Within r2SCAN+D3(BJ), Cs2RbKCl4 [P2/m] is found to have a one-third of the trace of the high-frequency dielectric tensor of 2.329 and a zero-frequency electronic refractive index (directional average) of 1.526.

N₂S₃O₂ [C2/c] (under an applied pressure of 6 GPa) was studied in DFT-LDA, where its average volume per atom equals 12.7 Å3/atom.

TaNb₂W₂Mo [Cmmm] was studied in r²SCAN, where its lowest Γ-point phonon frequency excluding acoustic modes (imaginary reported as negative) equals 61.54 1/cm.

Within GGA-PBEsol, ZnHgAl [P4/nmm] (remark: doubtful) is found to have a DOS near E_F (about ±0.4 eV) of 0.304 states/eV per atom.

Within PET-OMat-S (machine-learned potential), Ta₂NbCN₂ [Pm] (strained +1.5% in shear between [100] and [010]) is found to have a lowest Γ-point phonon frequency excluding acoustic modes (imaginary reported as negative) of 141.9 1/cm.

ZrSSe [R3̄m] (at the lattice parameters of PtSSe) was studied in r²SCAN, where its DOS near E_F (about ±0.2 eV) equals 0.075 states/eV per atom.

Within r²SCAN, YScC [P2/m] (uniaxial [010] strain of +0.8%) is found to have an average volume per atom of 20.5 Å3/atom.

NiAs-type MgSe [P6₃/mmc] ((0001) plane strained biaxially by +1%) was studied in GGA-PBEsol, where its average volume per atom equals 20.6 Å3/atom.